Computed values

amorphous InGaZnO₄, O atom (bonded to 2 Ga and 1 Zn; to 1 In, 2 Ga and 1 Zn without the defect; 3.00 Å from the defect) at interstitial H (charge +1; as a hydroxyl; nearest metals Ga at 2.5 Å, In at 2.6 Å, In at 2.7 Å, In at 2.9 Å and Ga at 2.9 Å); r2SCAN meta-GGA (remark: not checked against measurements; a learned potential made the glass; includes a lasting rearrangement of the glass; without the cell's charged background, about 0.2 eV higher per unit of positive charge; with the core hole its sign may differ); initial-state oxygen 1s core-electron binding energy minus its mean value in the film without defects 0.14 eV; initial-state O 1s core-level binding energy shift relative to the same atom in the defect-free structure 0.21 eV
amorphous oxide with a metal composition of In:Ga:Zn = 1:3:2, O atom (bonded to 2 Ga and 1 Zn; 2.84 Å from the defect) at an O vacancy holding one H (charge -1; as H on metal; the missing O was bonded to 3 Ga; nearest metals Ga at 1.4 Å, In at 2.1 Å, Zn at 2.4 Å, Ga at 3.3 Å and Ga at 3.4 Å); r2SCAN meta-GGA (remark: not checked against measurements; a learned potential made the glass; metals trap two of the electrons, and in HSE06 such forms are almost never as stable as charge +1; without the cell's charged background, about 0.2 eV higher per unit of positive charge; with the core hole its sign may differ); initial-state oxygen 1s core-electron binding energy minus its mean value in the film without defects -0.26 eV; initial-state O 1s core-level binding energy shift relative to the same atom in the defect-free structure -0.40 eV